Simulation summary

With r²SCAN+rVV10 with HSE06 band edges, we obtain for a fluorite-type NiSi<sub>2</sub>(111) contact to tetragonal AlInP<sub>2</sub>(112) [zincblende (110)] (remark: this method failed a lab check: a barrier's change between two metals on one substrate) a Φ<sub>Bn</sub> of 1.03 eV and a Φ<sub>Bp</sub> of 1.16 eV.
With r²SCAN with HSE06 band edges, we obtain for Al in contact with BeTe(001) (remark: this method failed a lab check: a barrier's change between two contacts on one III–V crystal; this method failed a lab check: a barrier's change between two nitrides or other such compounds on Si or Ge) a Φ<sub>Bn</sub> of 1.41 eV and a Φ<sub>Bp</sub> of 1.00 eV.